Computed values

| Crystal | Symmetry | System | Method | Remark | Aluminum-27 A-tensor principal value closest to zero [MHz] | Intermediate-magnitude principal value of the ²⁷Al hyperfine tensor [MHz] | Largest-magnitude principal component of A(²⁷Al) [MHz] |
|---|---|---|---|---|---|---|---|
| wurtzite AlN | P63mc | Fe on Al's site, charge +1, spin 2, about C3v symmetry, nucleus: Al with 4 N at 1.87 to 1.95 Å, 3.12 Å from the atom with the most spin, mean of 3 alike | HSE06 | the isotropic part lacks core polarization | 4.07 | 4.46 | 6.45 |
| α-aluminium oxide | R-3c, #167 | Co_{i}, charge +1, spin 1, about S6 symmetry, nucleus: Al with 6 O at 1.84 to 1.97 Å, 3.68 Å from the atom with the most spin, mean of 6 alike | HSE06 | the isotropic part lacks core polarization | 1.44 | 1.61 | 2.99 |